## amorphous InGaZnO4 of low density (4.75 g/cm³), In atom (bonded to 5 O; 2.61 Å from the defect) at interstitial H (charge -1; as a hydroxyl; nearest metals Ga at 2.4 Å, In at 2.5 Å, In at 2.6 Å, In at 2.8 Å and Ga at 3.0 Å)
DFT (r2SCAN) results
remark: such values missed their lab check, which had only other elements; a learned potential made the glass; it may ionize in a larger cell; metals trap two of the electrons, and in HSE06 such forms are almost never as stable as charge +1
¹¹⁵In quadrupolar coupling constant C_Q: -175 MHz
electric-field-gradient (EFG) asymmetry η: 0.72

## amorphous In2O3, In atom (with a share of the trapped electrons; neighbours O at 2.12, 2.15, 2.28, 2.28 and 2.44 Å; nearest metal In at 3.09 Å; 2.09 Å from the defect) at an O vacancy (charge 0; the missing O was bonded to 3 In; nearest metals In at 1.7 Å, In at 2.1 Å, In at 2.3 Å, In at 3.3 Å and In at 4.0 Å)
LAK on r2SCAN geometries results
remark: such values missed their lab check, which had only other elements; a learned potential made the glass; the structure isn't a minimum in HSE06; it may ionize in a larger cell
¹¹⁵In quadrupolar coupling constant C_Q: -265 MHz
electric-field-gradient (EFG) asymmetry η: 0.84